At the r2SCAN+U level, NiReF6 [Fm-3m, #225] shows a calculated Eg (direct) of 3.38 eV. According to r2SCAN, NaMn2SbSe [I41md, #109] has a calculated Eg (direct) of 1.18 eV. According to HSE06, Hg2OF2 [Cmcm, #63] has a calculated Eg (direct) of 1.43 eV. According to r2SCAN+rVV10, LiGaI3 [P-31m, #162] has a calculated Eg (direct) of 2.19 eV.